Computed values

amorphous SiO₂ with 4.1 × 10¹⁴ OH groups/cm², reaction O-H* + (O)2Ta(NMe2)3* → (O)3Ta(NMe2)2* + HNMe2 (later ligand exchange; following O-H* + Ta(NMe2)5 → O-Ta(NMe2)4* + HNMe2 and then O-H* + O-Ta(NMe2)4* → (O)2Ta(NMe2)3* + HNMe2; the grafted Ta is bonded to two O of the surface), in-plane supercell area of 1.45 nm² by r2SCAN+rVV10 (remark: one patch of a glass that a learned potential made) => top of the slab's occupied states referenced to vacuum before the step -5.45 eV, slab ε_LUMO referenced to the vacuum level (before reaction) -1.56 eV, change in outward dipole moment per cell from the initial surface to the transition state 0.10 e Å